1. BaF2 (P63/mmc): LDA (remark: doubtful: it includes the strain energy of another functional's geometry) energy relative to the fluorite structure 91.93 meV/atom
2. CaF2 (Fm-3m), started as Immm: LDA energy relative to the fluorite structure 0.000 meV/atom
3. cubic SrF2 (Fm-3m), started as Pnma: r²SCAN (remark: doubtful: a label or description may not fit the structure that was computed) energy relative to the fluorite structure 0.000 meV/atom